DFT results

At the hybrid DFT (HSE06) level, PtCa2O4 [Pbam] (remark: without LO-TO splitting) shows a top optical phonon of 629 cm-1.